DFT results

PBE0-D3(BJ)//ωB97X-D3(BJ) run on ionizing collision of an electron with a free RuF(CO)4 molecule producing Ru(CO)4 + F⁺ + 2e (remark: not checked against measurements) finished: thermochemical threshold Eth(0 K) = 20.82 eV